- PtSn$_4$ in Ccce: vdW-DF-C09 E$_f$ -0.30 eV/atom
- Sn$_2$Ti$_2$Zn$_2$Zr in Fmmm: PET-MAD-S 1.6 (machine-learned potential) E$_f$ -0.37 eV/atom
- AgGaY$_2$ in P4/mmm: LAK E$_f$ -0.45 eV/atom
- Hf$_3$N$_8$Zr$_5$ in P$\bar{6}$m2, P$\bar{6}$m2 ordered phase, 38% dissimilar pairs: optB88-vdW (remark: doubtful: it includes the strain energy of another functional's geometry) E$_f$ -1.97 eV/atom